SrCaP2 in P-62m, at 600 K | r2SCAN+rVV10 | κL ∥ a (within one 100 nm grain) 2.0 W/m·K | lattice thermal conductivity along the b axis within a single 100 nm grain 2.0 W/m·K | intragrain lattice thermal conductivity along c for a grain size of 100 nm 2.1 W/m·K
Ba2La2Mn4O11 in Cmmm, at 300 K | r2SCAN+U | κL ∥ a (within one 100 nm grain) 2.7 W/m·K | lattice thermal conductivity along the b axis within a single 100 nm grain 2.5 W/m·K | intragrain lattice thermal conductivity along c for a grain size of 100 nm 3.8 W/m·K